Calculated properties

Cu3Ge (No. 221) / DFT (r2SCAN) / magnetization M: 0.0 μ_B/atom
SrRuO4 (No. 88) / DFT (r2SCAN) / calculated density: 4.79 g/cm3 / formation energy ΔEcp relative to the most competing phases: -1 meV per atom / energy of cohesion: 5.04 eV per atom
spinel MgRh2O4 (Fd-3m) / DFT (r2SCAN) / κL along a at 300 K (BTE, r2SCAN): 55.88 W/m·K / component of the lattice thermal conductivity tensor along b at 300 K (DFT-r2SCAN, BTE): 55.88 W/m·K / c-axis κ_lat at 300 K from first-principles Boltzmann transport (r²SCAN): 55.88 W/m·K / MFP below which phonons contribute 50% of κ_lat at 300 K (r²SCAN, BTE): 205.8 nm / Tr(κL)/3 of the isotopically pure material at 300 K (BTE, r2SCAN functional): 56.18 W/m·K / four-phonon contribution to the total scattering rate of heat-carrying phonons at 300 K (BTE, r2SCAN): 3.0 %
Y5SbTe4 (No. 139) / r²SCAN+rVV10 / bulk modulus B0: 65 GPa